DFT results

## IrPt (No. 166)
rev-vdW-DF2 results
remark: doubtful: it includes the strain energy of another functional's geometry
enthalpy of formation: 0.1 eV/atom